{"compound": "thermal ALD of Rh on Rh(100) from Rh(EtCp)(chd), then O3", "system": "doses: 10 Pa for 2 s then 100 Pa for 10 s, with 5 s purges, chd: 1,3-cyclohexadiene", "method": "a mean-field microkinetic model on r2SCAN+rVV10//rev-vdW-DF2 (worse than guessing on published processes)", "remark": "this model missed its lab check; the model has no sink for the precursor's carbon, so any that stays limits growth; no sign that the precursor is stable; saturation is unsure, as dense layers rebuild the surface", "high-temperature end of the ALD window for a scan from 50 to 400 °C [°C]": 400}
{"compound": "three-step thermal ALD of Ir on the Ir(100) surface (Ir(acac)(CO)2 → O2 → H2)", "system": "doses: 10 Pa for 2 s then 100 Pa for 10 s then 100 Pa for 10 s, with 5 s purges, acac: acetylacetonate", "method": "a mean-field microkinetic model on r2SCAN+rVV10//rev-vdW-DF2 (worse than guessing on published processes)", "remark": "this model missed its lab check; the model has no sink for the precursor's carbon, so any that stays limits growth; no sign that the precursor is stable", "high-temperature end of the ALD window for a scan from 50 to 400 °C [°C]": 400}